Simulation summary

CdInPSe, (11-20) film, about 8 Å thick (on the ordered crystal's own axes) | WC | ionization energy 5.49 eV
CdSiSb$_{2}$, (110) thin film, ~9 Å thick, indexed on the ordered crystal's axes, outermost Sb replaced by Bi | SG4 | ionization energy 4.25 eV
CoTeBr (C2/m), two-dimensional (2D) nanosheet, 2-layer | DFT-LDA | ionization energy 5.13 eV
InCsBr$_{2}$ (C2/c), (001) slab, 10.0 Å thick layer | r2SCAN meta-GGA | ionization energy 4.52 eV
barium tin oxide (C2/c), (001) slab, 11.0 Å thick layer | r2SCAN meta-GGA | ionization energy 4.83 eV; vs expt.: BaSnO3 (Pm-3m): ionisation energy = 7.01 eV
Na5Cl4Br (C2/m), (110) surface, 15.1 Å film | HISS | ionization energy 7.80 eV
SnZrHfS$_{6}$, two-dimensional (2D) nanosheet | HSEsol | ionization energy 7.25 eV
laurionite-type SrHOI, (010) slab, 10.5 Å thick layer | r2SCAN meta-GGA | ionization energy 5.41 eV
SnPb$_{4}$Te$_{5}$ (I4/mmm), (100) slab, 9.1 Å thick layer | DFT (PBEsol) | ionization energy 4.54 eV
perovskite manganese(II) titanate, (100) slab, 10.6 Å thick layer | DFT (PBEsol) (remark: not the ground state) | ionization energy 4.55 eV
GaBN2 (P3m1), (11-20) surface, 7.2 Å film | DFT (PBEsol) | ionization energy 5.27 eV
gadolinium orthovanadate, (100) thin film, thickness t ≈ 7 Å | DFT (PBEsol) | ionization energy 7.28 eV
ordered Sn$_{0.5}$Ge$_{0.5}$O$_{2}$ (I4$_{1}$md), (110) slab, 9.2 Å thick layer | HSE06 hybrid DFT | ionization energy 9.30 eV
ordered W$_{0.5}$Mo$_{0.5}$Te$_{2}$ (Cmm2), two-dimensional (2D) nanosheet, 1L nanosheet | rev-vdW-DF2 | ionization energy 4.83 eV
Al$_{2}$InAsSb$_{2}$ (Imm2), (100) slab, 10.8 Å thick layer | r2SCAN meta-GGA | ionization energy 5.24 eV
PtSSe (P$\bar{3}$m1), two-dimensional (2D) nanosheet, 4-layer | r2SCAN meta-GGA | ionization energy 4.58 eV